Simulation summary

- reaction HI* → H* + I* on Mo(110) precovered with 2.3 acac per nm², 1.75 nm² cell, acac: acetylacetonate: rev-vdW-DF2 (remark: this method missed its lab check on clean surfaces' barriers; the layer has a lower arrangement that the search missed; any barrier to entering the layer is left out; the saddle is mainly another motion than the bond's breaking) transition-state level on the energy profile, with the gas-phase reactant as zero -0.05 eV
- anatase TiO₂ (I41/amd) containing 4.6×10²⁰ cm⁻³ substitutional H on O sites (0.781% site fraction), neutral dopants arranged periodically, fixed undoped r2SCAN cell, without spin-orbit interaction: TASK on r²SCAN geometries (remark: not checked against measurements) Fermi level relative to the conduction band minimum in the rigid-band model of the undoped host with the same number of electrons 0.202 eV, rigid-band density of states at the Fermi level of the undoped host at the same electron concentration 3.8e+21 per eV per cm³
- hexagonal AlN (space group P6₃mc, No. 186), cleavage fracture on a (10-10) plane decorated with Cd_Al substitutional defects, B4 structure, planar density of cadmium atoms 1.62/nm², equivalent to 1 in 4 primitive cells of the plane, zero net cell charge, atomic layers 1.79 Å apart at the cleavage plane, each half ending in Al and N: HSE06 on r²SCAN geometries (remark: not checked against measurements; may depend on the slab's thickness) relaxed ΔW_sep per Cd atom (bulk-to-surface E_seg, negative if embrittling) -2.21 eV, relative change in relaxed cleavage energy compared with the pristine crystal -12.2 %, relaxed work of separation W_sep (both surfaces combined) 4.10 J m⁻²
- 2H-MoTe2 (P63/mmc) with As on 1.56% of the Te sites (4.1×10²⁰ cm⁻³), bulk layered crystal, periodic array of neutral dopants, at the undoped r2SCAN+rVV10 lattice, no spin-orbit coupling: LAK on r²SCAN+rVV10 geometries (remark: not checked against measurements) M_tot per dopant 0.80 μ_B, local spin moment m_As 0.07 μ_B, local magnetic moment on the neighbors of As 0.28 μ_B
- amorphous In-Ga-Zn oxide (In:Ga:Zn = 3:2:1), O atom (bonded to 2 In and 2 Ga; to 2 In and 1 Ga without the defect; 3.13 Å from the defect) at an O vacancy holding one H (charge -1; as H on metal; the missing O was bonded to 2 In, 1 Ga and 1 Zn; nearest metals Zn at 1.8 Å, Ga at 2.0 Å, In at 2.2 Å, In at 2.6 Å and In at 3.3 Å): HSE06 on r²SCAN geometries (remark: such values missed their lab check; a learned potential made the glass; it may ionize in a larger cell; metals trap two of the electrons, and in HSE06 such forms are almost never as stable as charge +1; includes a lasting rearrangement of the glass) ¹⁷O NMR quadrupolar coupling parameter C_Q 1.58 MHz
- otherwise H-covered Si(110), band of the bend of SiH bonded to three Si (8 modes per cell) beside the reacting site before the step GaCl3(g) → GaCl2* + Cl* (at two bonded surface atoms (bare Si and bare Si)), 1.3 nm² cell: rev-vdW-DF2 intensity-weighted ⟨ν̃_harm⟩ 604 cm-1
- cubic Al₄Sb₃As (space group P-43m, No. 215), Ta interstitial (Taᵢ), chemically ordered alloy: r²SCAN+rVV10 (remark: the spin is unsure; a lower state may be missing) unpaired electron count at charge +2 3, unpaired electron count at charge +1 2, unpaired electron count at charge 0 1, m_loc(Ta), q = +2, PAW-sphere projection 1.53 μ_B, m_loc(Ta), q = +1, PAW-sphere projection 1.02 μ_B, m_loc(Ta), q = 0, PAW-sphere projection 0.57 μ_B
- Al(CH₃)₃Cl(ads) → Al(CH₃)₃(ads) + Cl(ads) on Al₃Ta(110) (Al termination, C precoverage 8.6 nm⁻²), lateral cell area: 1.4 nm²: r²SCAN+rVV10//rev-vdW-DF2 (remark: the same calculation in rev-vdW-DF2 missed its lab check on clean surfaces' barriers; the layer has a lower arrangement that the search missed; the surface itself rearranges; counts from the reactant's rearranged layer; may include a further rebuilding of the surface; the clean surface's value is doubtful) transition-state destabilisation relative to the clean surface, both energies referenced to the gas (positive = less stable) -1.01 eV
- fluorinated hexagonal (wurtzite) ZnO(10-10) with a surface F density of 11.9 nm⁻², Ga atom (in C2H6Ga; bonded to 2 C, and to F and O of the surface) of reacted GaMe3 (split into C2H6Ga (on F and O) and CH3 (on Zn)), adsorbate coverage of 0.75 per nm²: r²SCAN+rVV10 (remark: the surface is metastable, as it has a lower form; other products may be lower) shortest Ga–C bond 1.94 Å, maximum Ga–C bond length 1.95 Å, distance from adsorbate Ga to the bonded surface F atom 1.95 Å, distance from adsorbate Ga to the bonded surface O atom 2.03 Å, perpendicular height above the outermost heavy atom of the adsorbate-free substrate 0.3 Å
- amorphous mixed oxide of indium, gallium and zinc in the atomic proportions 2:3:1, O atom (neighbours Ga at 1.85 Å (which has 5 O), Ga at 1.87 Å (5 O), In at 2.21 Å (5 O)), defect-free quenched configuration #8, spectral broadening 1 eV, measured ZnO peak used as the energy calibration standard: LAK with a full core hole on r²SCAN geometries (remark: not checked against measurements; a learned potential made the glass) peak absorption cross section at the oxygen K edge (1st peak out of 3) 0.89 Mb, O K-edge absorption cross section at the 2nd of 3 peaks 1.26 Mb, O K-edge XANES peak cross-section (peak 3 of 3) 0.31 Mb
- subsurface N_i in ScSi(010) (Sc termination), axes c < a < b, the most weakly bound atom of an adsorbed layer of 10.3 N atoms/nm² (6 per cell), with the others left on the surface, most stable site 2.15 to 4.3 Å deep: BEEF-vdW on rescaled rev-vdW-DF2 geometries (remark: the same calculation in rev-vdW-DF2 missed its lab check on pure metals; a host atom moved far off its site) energy referenced to nitrogen adsorbed on the surface 0.41 eV
- germanium dangling bond back-bonded to three germanium atoms near the interface of Al₂O₃ with Ge(001), 0.6 Å into the Ge from interface 2, the lower (001) face of Ge against Al2O3, total charge -1, reaction: Ge-H + H in a bond of the channel → bare Ge + H2: HISS + transition-state theory with a kT/h prefactor (remark: one path at one site in one model; the bonds that change differ from those named; not checked against measurements) log10 of the forward rate constant (s⁻¹) from the ZPE-corrected barrier at 125 °C 3.7, log10 of the forward rate constant (s⁻¹) from the ZPE-corrected barrier at 400 °C 7.7
- the gas-phase protolysis Mo(NH2)2Cl2 + NH3 → Mo(NH2)3Cl + HCl: collision-limit rate theory on CCSD(T)//ωB97X-D3(BJ) (remark: the same calculation in ωB97M-V missed its lab check on rates; no saddle was found, and the real rate may be far lower; the pair may be trapped as a complex) log10 of the upper-bound bimolecular rate constant in cm³/(molecule·s) at 100 °C (high-pressure limit) -19.7, log10 of the upper-bound bimolecular rate constant in cm³/(molecule·s) at 200 °C (high-pressure limit) -17.5, log10 of the upper-bound bimolecular rate constant in cm³/(molecule·s) at 300 °C (high-pressure limit) -16.0, log10 of the upper-bound bimolecular rate constant in cm³/(molecule·s) at 400 °C (high-pressure limit) -15.0
- the reaction Ru(acac)2(CO)2* + O* → Ru(CH3C(O)CHC(CH2)O)(acac)(CO)2* + OH* on Ru(0001) precovered with 7.5 O per nm², 1.59 nm² cell, acac: acetylacetonate: optB88-vdW//rev-vdW-DF2 (remark: the same calculation in rev-vdW-DF2 missed its lab check on clean surfaces' barriers) Ea relative to separately adsorbed reactants 1.08 eV
- amorphous mixed oxide of indium, gallium and zinc in the atomic proportions 1:1:2, O atom (bonded to 1 Ga and 2 Zn; 2.71 Å from the defect) at an O vacancy with one H 3.1 Å away (charge -1; as H on metal; the missing O was bonded to 1 In, 1 Ga and 2 Zn; the metals nearest to the vacant site are In at 1.7 Å, In at 2.1 Å, Zn at 2.2 Å, Ga at 2.7 Å and Zn at 3.2 Å): HSE06 on r²SCAN geometries (remark: such values missed their lab check; a learned potential made the glass; metals trap two of the electrons, and in HSE06 such forms are almost never as stable as charge +1; includes a lasting rearrangement of the glass) ¹⁷O NMR quadrupolar coupling parameter C_Q 5.47 MHz
- Mo substitution for Ni at the (011) TB in MnP-type NiSi, areal solute density 1/0.66 nm⁻²: DFT (PBEsol) (remark: not checked against measurements) change in ideal work of separation per segregant atom, Rice-Wang thermodynamic model, segregant at its most favourable site on either fracture surface (negative if embrittling) -0.17 eV
- antipolar orthorhombic (Pbca) ZrO2 with Sr on 3.12% of the cation sites and Ta on 6.25% of the cation sites, stress-free, one quasi-random Zr29Ta2SrO64 cell: DFT (PBEsol) (remark: not checked against measurements) minimum pseudocubic lattice parameter 5.028 Å, second-longest pseudocubic lattice parameter 5.080 Å, max(apc, bpc, cpc) 5.252 Å
- SiO₂(101) (α-cristobalite, 4.9 single silanols/nm²), band of the O-H stretch of OH bonded to Si (2 modes per cell) at the reacting site after the step O-SiMe3* + WF6 → O-WF5* + SiMe3F (earlier: SiMe3(NMe2) binds at O-H and loses NMe2 as HNMe2), A_cell = 1.6 nm²: DFT (PBEsol) (remark: not checked against measurements; the product may have lower forms) absolute IR intensity A per cell (E-field perpendicular to the surface) 61 km/mol
- AlH₂Cl on the Al-terminated (110) surface of D0₂₃ ZrAl₃: detailed balance with unit sticking on rev-vdW-DF2 (remark: this method missed its lab check on binding energies) log10(k_des/s⁻¹) at 200 °C -5.1, log10(k_des/s⁻¹) at 300 °C -1.3, log10(k_des/s⁻¹) at 400 °C 1.4
- monoclinic ZrO2 (space group P21/c), N on O's site next to Y on Zr's site, charge +3, spin 1/2, on the O site with 3 Zr at a mean 2.09 Å, about C1 symmetry, nucleus: Zr with 7 O at 2.02 to 2.31 Å and 1 N at 2.62 Å, 2.62 Å from the atom with the most spin: HSE06 hybrid DFT (remark: the isotropic part is numerically unsure by about 3 MHz; the isotropic part lacks core polarization) A(⁹¹Zr) principal value (smallest in magnitude) -8.20 MHz, ⁹¹Zr hyperfine interaction tensor eigenvalue of second-largest magnitude -9.47 MHz, ⁹¹Zr principal hyperfine coupling constant of largest magnitude -12.0 MHz
- monoclinic HfO₂ (space group P2₁/c, No. 14), Fe interstitial (Feᵢ), overall spin moment 4 μB when the defect charge is +2, 3 μB when it is +1: HISS (remark: such values missed their lab check) vertical optical emission energy, conduction band to defect, charge +2 before capture 1.49 eV, vertical optical ionization energy, electron to the conduction band, initial charge state +1 3.50 eV
- HfZrO4 (space group P21), Ag on Hf's site, an ordered alloy: r2SCAN meta-GGA nearest-neighbour Ag–O distance, charge state 0 2.03 Å, displacement of Ag from the lattice site in charge state 0 0.25 Å, nearest-neighbour Ag–O distance, charge state -3 2.19 Å, displacement of Ag from the lattice site in charge state -3 0.11 Å
- tetragonal rutile SnO₂, Sn-site Ag (Ag_Sn), overall spin moment 1 μB when the defect charge is 0, 2 μB when it is -1: DD-r²SCAN + one-dimensional multiphonon theory with HSE06 coupling (remark: such values missed their lab check badly, and real capture can be far faster) electron capture cross section by direct multiphonon emission at 300 K for the defect in charge state 0 1.2e-20 cm²
- the aqueous cleavage of the Si-N bond of SiF3-NHSiH3 (a cluster model of silicon nitride) by water, 6 further explicit waters, in pure water, associative path: PBE0-D3(BJ)/SMD//B3LYP-D4 (remark: this method missed its lab check) Gibbs free energy of association of the separated reactants into the reactant complex at 25 °C 22.7 kJ/mol, ΔG(INT1, adduct) at 25 °C relative to separated reactants -1.0 kJ/mol, G_rel of the 2nd TS (H transfer, 25 °C, reference: reactants at infinite separation) 0.7 kJ/mol, ΔG(IM2) relative to isolated reactants (adduct, T = 25 °C) -15.9 kJ/mol, G(product complex) − G(separated reactants) at 25 °C -43.6 kJ/mol